DFT results

formula  symmetry  functional  ΔE$_{g}$^DFT (initial phase → half-Heusler) [eV]  relative change in volume on going to the half-Heusler phase [%]
NaYSn  P4/nmm  the relaxation of a second structure type (r2SCAN)  0.89  13.4
NaSrP  P4/nmm  the relaxation of a second structure type (r2SCAN)  0.54  13.6